When Sr2Au2Al3 [C2/m] is calculated with r2SCAN, the shortest Au–Al distance is 2.57 Å and the shortest Sr–Au distance is 3.27 Å.

We ran r2SCAN on SrCu6Zn6 [Immm] and found that its shortest Cu–Cu distance is 2.44 Å, its shortest Cu–Zn distance is 2.51 Å, its shortest Zn–Zn distance is 2.59 Å and its shortest Sr–Zn distance is 3.05 Å.

When Gd3Mg2Au3Al [Amm2] is calculated with r2SCAN, the shortest Au–Al distance is 2.68 Å, the shortest Mg–Au distance is 2.78 Å and the shortest Gd–Au distance is 3.03 Å.

We ran r2SCAN on YPd2Ga2 [I4/mmm] and found that its shortest Ga–Ga distance is 2.49 Å, its shortest Pd–Ga distance is 2.50 Å and its shortest Y–Ga distance is 3.20 Å.

When BaPd2GeSe4 [I-42m] is calculated with r2SCAN+rVV10, the shortest Ge–Se distance is 2.41 Å, the shortest Pd–Se distance is 2.56 Å and the shortest Ba–Se distance is 3.27 Å.

We ran r2SCAN+rVV10 on ZrGe2F8 [C2/m] and found that its shortest Ge–F distance is 1.83 Å and its shortest Zr–F distance is 2.01 Å.

We ran r2SCAN on MoFe2Ni9 [P4/mmm] and found that its shortest Fe–Ni distance is 2.47 Å, its shortest Ni–Ni distance is 2.49 Å and its shortest Mo–Ni distance is 2.50 Å.

We ran r2SCAN on Sr2IrIn2 [C2/m] and found that its shortest Ir–In distance is 2.70 Å and its shortest Sr–Ir distance is 3.24 Å.

When Sc8PtSn2 [C2/m] is calculated with r2SCAN, the shortest Sc–Pt distance is 2.66 Å and the shortest Sc–Sn distance is 2.96 Å.

We ran r2SCAN+U on MnVF6 [P-1] and found that its shortest V–F distance is 1.84 Å and its shortest Mn–F distance is 2.08 Å.

When Sr2NiZn [R3m] is calculated with r2SCAN+rVV10, the shortest Ni–Zn distance is 2.45 Å, the shortest Sr–Ni distance is 3.18 Å and the shortest Sr–Zn distance is 3.18 Å.

We ran r2SCAN+rVV10 on C5H10N2O7P2 [P-1] and found that its shortest H–O distance is 0.99 Å, its shortest H–N distance is 1.04 Å, its shortest C–H distance is 1.08 Å, its shortest C–N distance is 1.33 Å, its shortest C–O distance is 1.42 Å and its shortest P–O distance is 1.49 Å.

When Sc2MgRh4In [R-3m] is calculated with r2SCAN, the shortest Sc–Rh distance is 2.71 Å, the shortest Mg–Rh distance is 2.73 Å and the shortest Rh–In distance is 2.76 Å.

We ran r2SCAN on Sr3Ir2In3 [Cmcm] and found that its shortest Ir–In distance is 2.69 Å, its shortest Sr–In distance is 3.24 Å and its shortest Sr–Ir distance is 3.33 Å.

When Ca2AgAl2 [C2/m] is calculated with r2SCAN, the shortest Al–Al distance is 2.61 Å, the shortest Ag–Al distance is 2.66 Å, the shortest Ca–Ag distance is 3.19 Å and the shortest Ca–Al distance is 3.19 Å.

When CsCe2CuTeSe3 [Cmcm] is calculated with r2SCAN+rVV10, the shortest Cu–Se distance is 2.47 Å, the shortest Ce–Se distance is 2.89 Å, the shortest Ce–Te distance is 3.23 Å and the shortest Cs–Se distance is 3.58 Å.

When C20H13N3OS [P-1] is calculated with r2SCAN+rVV10, the shortest C–H distance is 1.08 Å, the shortest C–C distance is 1.21 Å, the shortest C–N distance is 1.33 Å, the shortest C–O distance is 1.36 Å and the shortest N–S distance is 1.61 Å.

When Pt2CuAg [R-3m] is calculated with r2SCAN, the shortest Pt–Cu distance is 2.62 Å and the shortest Ag–Ag distance is 2.76 Å.

When LiAc2USe6 [R3] is calculated with r2SCAN+rVV10, the shortest Li–Se distance is 2.64 Å, the shortest U–Se distance is 2.72 Å and the shortest Ac–Se distance is 3.07 Å.

When NaInGa2I4 [P2/m] is calculated with r2SCAN+rVV10, the shortest Ga–I distance is 3.22 Å, the shortest Na–I distance is 3.26 Å and the shortest In–I distance is 3.37 Å.

We ran r2SCAN+U on MnWO4 [C2/c] and found that its shortest W–O distance is 1.78 Å and its shortest Mn–O distance is 2.05 Å.

We ran r2SCAN+rVV10 on C6H8N2S4 [P21/c] and found that its shortest C–H distance is 1.09 Å, its shortest C–N distance is 1.29 Å and its shortest C–S distance is 1.75 Å.

When Zr5Cr [C2/m] is calculated with r2SCAN, the shortest Zr–Cr distance is 2.91 Å and the shortest Zr–Zr distance is 3.03 Å.

When Cs5H3I2 [C2/m] is calculated with r2SCAN+rVV10, the shortest Cs–H distance is 3.01 Å and the shortest Cs–I distance is 3.81 Å.

When Cs2H6TeO6Cl2 [P2_1/c] is calculated with r2SCAN, the shortest H–O distance is 0.98 Å, the shortest Te–O distance is 1.92 Å, the shortest H–Cl distance is 2.07 Å and the shortest Cs–O distance is 3.19 Å.

When Ag4AuZn5 [P4/mmm] is calculated with r2SCAN, the shortest Au–Zn distance is 2.71 Å and the shortest Ag–Zn distance is 2.72 Å.

We ran r2SCAN+rVV10 on Sr3PbSe4 [Pmmm] and found that its shortest Sr–Se distance is 3.10 Å and its shortest Pb–Se distance is 3.11 Å.

When Hf3Ag2 [I4/mmm] is calculated with r2SCAN, the shortest Ag–Ag distance is 2.84 Å, the shortest Hf–Ag distance is 2.90 Å and the shortest Hf–Hf distance is 3.08 Å.

We ran r2SCAN on SrGdFe4C4 [P4/mmm] and found that its shortest Fe–C distance is 1.91 Å, its shortest Gd–C distance is 2.91 Å and its shortest Sr–C distance is 3.07 Å.

We ran r2SCAN+rVV10 on RaInSb [Pnma] and found that its shortest In–Sb distance is 2.93 Å and its shortest Ra–Sb distance is 3.50 Å.

When Cu2TcI6 [R-3] is calculated with r2SCAN+rVV10, the shortest Cu–I distance is 2.51 Å and the shortest Tc–I distance is 2.74 Å.

When CsMn4Cl9 [I41/a] is calculated with r2SCAN+U+rVV10, the shortest Mn–Cl distance is 2.46 Å and the shortest Cs–Cl distance is 3.68 Å.